* amorphous Ga2O3, O atom (bonded to 3 Ga; 2.69 Å from the defect) at an O vacancy (charge 0; the missing O was bonded to 3 Ga; nearest metals Ga at 1.6 Å, Ga at 1.6 Å, Ga at 1.9 Å, Ga at 3.4 Å and Ga at 3.5 Å): HSE06 on r²SCAN geometries (remark: such values missed their lab check; a learned potential made the glass) oxygen-17 quadrupolar coupling C_Q 6.86 MHz
* amorphous InGaZnO_x (In/Ga/Zn molar ratio 5/1/6), O atom (bonded to 1 In, 1 Ga and 1 Zn; to 2 In, 1 Ga and 1 Zn without the defect; 2.53 Å from the defect) at an O vacancy (charge 0; the missing O was bonded to 2 In and 1 Ga; nearest metals Ga at 1.5 Å, In at 1.8 Å, Zn at 3.2 Å, In at 3.3 Å and Zn at 3.4 Å): LAK on r²SCAN geometries (remark: such values missed their lab check; a learned potential made the glass; includes a lasting rearrangement of the glass) oxygen-17 quadrupolar coupling C_Q 4.26 MHz
* amorphous InGaZnO_x (In/Ga/Zn molar ratio 4/2/3), O atom (bonded to 1 In and 3 Zn; 2.77 Å from the defect) at an O vacancy (charge +2; the missing O was bonded to 2 In, 1 Ga and 1 Zn; nearest metals Ga at 2.0 Å, In at 2.1 Å, In at 2.5 Å, Zn at 2.6 Å and Zn at 3.2 Å): DFT (r2SCAN) (remark: such values missed their lab check; a learned potential made the glass) oxygen-17 quadrupolar coupling C_Q -2.91 MHz, EFG tensor asymmetry 0.88
* amorphous In-Ga-Zn oxide (In:Ga:Zn = 3:1:2), O atom (bonded to 2 In and 1 Ga; to 3 In and 1 Ga without the defect; 3.64 Å from the defect) at an O vacancy (charge 0; the missing O was bonded to 3 In; nearest metals In at 1.3 Å, In at 1.9 Å, In at 2.6 Å, In at 3.6 Å and Zn at 3.8 Å): DFT (r2SCAN) (remark: such values missed their lab check; a learned potential made the glass) oxygen-17 quadrupolar coupling C_Q 3.63 MHz, EFG tensor asymmetry 0.31
* amorphous In-Ga-Zn oxide (In:Ga:Zn = 3:1:1), O atom (bonded to 3 In and 1 Zn; 3.58 Å from the defect) at an O vacancy holding one H (charge -1; as H on metal; the missing O was bonded to 2 In and 2 Zn; nearest metals Ga at 1.6 Å, In at 1.6 Å, Zn at 2.1 Å, Ga at 3.2 Å and Zn at 3.4 Å): DFT (r2SCAN) (remark: such values missed their lab check; a learned potential made the glass; it may ionize in a larger cell; metals trap two of the electrons, and in HSE06 such forms are almost never as stable as charge +1) oxygen-17 quadrupolar coupling C_Q 2.10 MHz, EFG tensor asymmetry 0.10
* a-InGaZnO4 (cooling rate 270 K/ps), O atom (bonded to 2 In and 1 Zn; 1.73 Å from the defect) at interstitial H (charge -1; as a hydroxyl; nearest metals Zn at 2.6 Å, In at 2.6 Å, In at 2.7 Å, Ga at 3.0 Å and In at 3.4 Å): LAK on r²SCAN geometries (remark: such values missed their lab check; a learned potential made the glass; metals trap two of the electrons, and in HSE06 such forms are almost never as stable as charge +1) oxygen-17 quadrupolar coupling C_Q 2.92 MHz
* amorphous In-Ga-Zn oxide (In:Ga:Zn = 4:1:1), O atom (bonded to 3 In and 1 Zn; 3.05 Å from the defect) at interstitial H (charge -1; as a hydroxyl; nearest metals In at 2.4 Å, Zn at 2.5 Å, In at 2.5 Å, In at 2.8 Å and In at 2.9 Å): LAK on r²SCAN geometries (remark: such values missed their lab check; a learned potential made the glass; metals trap two of the electrons, and in HSE06 such forms are almost never as stable as charge +1; includes a lasting rearrangement of the glass) oxygen-17 quadrupolar coupling C_Q 1.25 MHz
* amorphous InZnO_x (In/Zn = 2/1), O atom (bonded to 2 In and 2 Zn at 2.00 to 2.16 Å), melt-quench model no. 2, without defects: r²SCAN with semicore states (remark: such values missed their lab check; a learned potential made the glass) oxygen-17 quadrupolar coupling C_Q -1.95 MHz
* amorphous InGaO_x (In/Ga = 1/2), O atom (bonded to 3 Ga; 3.81 Å from the defect) (the higher in coupling of 2 such) at an O vacancy holding two H (charge 0; as two H on metals; the missing O was bonded to 4 Ga; nearest metals Ga at 1.6 Å, Ga at 2.1 Å, Ga at 2.3 Å, Ga at 2.3 Å and Ga at 3.2 Å): DFT (r2SCAN) (remark: such values missed their lab check; a learned potential made the glass) oxygen-17 quadrupolar coupling C_Q 5.74 MHz, EFG tensor asymmetry 0.55
* amorphous InGaZnO_x (In/Ga/Zn molar ratio 1/2/1), O atom (bonded to 1 Ga and 3 Zn at 1.88 to 2.08 Å), melt-quench model no. 1, without defects: r²SCAN with semicore states (remark: such values missed their lab check; a learned potential made the glass) oxygen-17 quadrupolar coupling C_Q -2.50 MHz
* amorphous Ga-Zn oxide (Ga:Zn = 1:5), O atom (bonded to 3 Zn at 1.87 to 1.93 Å), defect-free, quenched sample 2: DFT (r2SCAN) (remark: such values missed their lab check; a learned potential made the glass) oxygen-17 quadrupolar coupling C_Q 3.07 MHz, EFG tensor asymmetry 0.17
* amorphous InGaZnO_x (In/Ga/Zn molar ratio 1/4/1), O atom (bonded to 3 Ga; 3.36 Å from the defect) at an O vacancy holding one H (charge -1; as H on metal; the missing O was bonded to 1 In and 2 Ga; nearest metals Ga at 1.5 Å, In at 1.6 Å, Ga at 2.3 Å, Ga at 3.3 Å and Zn at 3.6 Å): DFT (r2SCAN) (remark: such values missed their lab check; a learned potential made the glass; metals trap two of the electrons, and in HSE06 such forms are almost never as stable as charge +1) oxygen-17 quadrupolar coupling C_Q 5.43 MHz, EFG tensor asymmetry 0.30